{"formula": "Sc2Si4O11", "sg": "P-1", "case": "at 3 GPa", "xc": "r2SCAN+D3(BJ)", "electron effective mass [electron masses]": 1.52}
{"formula": "Cs₂AuH₅", "sg": "#107", "case": "(001) biaxial strain, ε_∥ = -3%, ε_⊥ = 0", "xc": "MS2", "electron effective mass [electron masses]": 0.73}
{"formula": "CdAt₂", "sg": "#186", "xc": "rev-vdW-DF2", "electron effective mass [electron masses]": 0.11}
{"formula": "CO2-III", "sg": "Cmce", "case": "at 2 GPa", "xc": "LMBJ", "electron effective mass [electron masses]": 1.89}
{"formula": "In₅BiSe₉", "sg": "#8", "xc": "rev-vdW-DF2", "electron effective mass [electron masses]": 0.33}
{"formula": "AlBNP", "sg": "C2/m", "xc": "hybrid DFT (HSE06)", "electron effective mass [electron masses]": 0.56}
{"formula": "Sr₂YBiO₂Te₃", "sg": "#8", "case": "biaxial ε_∥ = +1.2%, (001) plane", "xc": "DFT-PBEsol", "electron effective mass [electron masses]": 0.62}
{"formula": "C₃H₃BrN₂O₃", "sg": "#11", "case": "biaxial ε_∥ = +1%, (001) plane", "xc": "DFT (LDA)", "remark": "doubtful", "electron effective mass [electron masses]": 5.46}
{"formula": "ZrMo₂O₈", "sg": "#164", "case": "-1% strain applied along the [11̄00] axis", "xc": "rev-vdW-DF2", "remark": "doubtful: it relaxed to a cell whose proportions differ from the given one's by over 8%", "electron effective mass [electron masses]": 1.04}
{"formula": "C9H8ClNO3", "sg": "P-1", "case": "at 6 GPa", "xc": "r2SCAN+D3(BJ)", "remark": "doubtful: the cell isn't fully relaxed", "electron effective mass [electron masses]": 2.09}
{"formula": "SrMgO₄", "sg": "#5", "case": "biaxial ε_∥ = +0.5%, (100) plane", "xc": "DFT-PBEsol", "electron effective mass [electron masses]": 1.32}
{"formula": "TeSe₃O", "sg": "#1", "case": "biaxial ε_∥ = -1.5%, (001) plane", "xc": "DFT-PBEsol", "electron effective mass [electron masses]": 0.72}